DFT results

low-density a-InGaZnO4 (ρ = 5.24 g/cm³), O atom (neighbours Zn at 1.89 Å (which has 4 O), Zn at 1.99 Å (4 O), In at 2.08 Å (5 O)), defect-free, melt-quenched sample 6, broadened by 1 eV, energy scale aligned to the experimental peak of ZnO by r2SCAN with half a core hole (remark: not checked against measurements; a learned potential made the glass) -> peak cross-section of the O K-edge absorption (1st of 3 peaks) 0.98 Mb, peak cross-section of the O K-edge absorption (2nd of 3 peaks) 1.01 Mb, peak cross-section of the O K-edge absorption (3rd of 3 peaks) 0.69 Mb
amorphous Ga-Zn mixed oxide with a molar Ga-to-Zn ratio of 1:2, O atom (neighbours Ga at 1.86 Å (which has 4 O), Zn at 1.95 Å (4 O), Ga at 2.12 Å (5 O), Zn at 2.15 Å (4 O)), defect-free, melt-quenched sample 1, broadened by 1 eV, energy scale aligned to the experimental peak of ZnO by r2SCAN with a full core hole (remark: not checked against measurements; a learned potential made the glass) -> peak cross-section of the O K-edge absorption (1st of 2 peaks) 1.24 Mb, peak cross-section of the O K-edge absorption (2nd of 2 peaks) 0.52 Mb